DFT results

GeHf2 (space group I4/mcm, no. 140); r2SCAN; unit cell dimension a: 6.584 angstrom; length of lattice vector c: 5.286 angstrom; density: 12.45 g/cc; average distance from each atom to its closest neighbor: 2.760 angstrom; minimum nearest-neighbour distance: 2.643 angstrom; vs measured: a = 6.58, c = 5.37 Å (CuAl2 type)
Hf3Si2 (space group P4/mbm); r2SCAN; unit cell dimension a: 6.999 angstrom; length of lattice vector c: 3.661 angstrom; vs measured: a = 7 Å (U3Si2 type)
Nb3S8Sn (space group Cm, no. 8); rev-vdW-DF2; unit cell dimension a: 5.882 angstrom; unit-cell edge length b: 3.396 angstrom; length of lattice vector c: 24.13 angstrom; density: 4.519 g/cc; average distance from each atom to its closest neighbor: 2.509 angstrom; mean separation ⟨d⟩ between tin and its 6 closest neighbors: 2.564 angstrom
scheelite scandium vanadate, bismuth at the scandium position, 1 in 8; HSE06; unit cell dimension a: 4.869 angstrom; length of lattice vector c: 10.78 angstrom; average of the 8 shortest interatomic distances from the doping site: 2.386 angstrom; change in cell volume per atom: 2.653 %